Computed values

r2SCAN meta-GGA predicts that NbTaZr (P3m1) has a formation energy per atom of 0.10 eV/atom.
DFT-LDA predicts that CdHgMg5S7 (R3m) (remark: doubtful: it includes the strain energy of another functional's geometry) has a formation energy per atom of -1.20 eV/atom.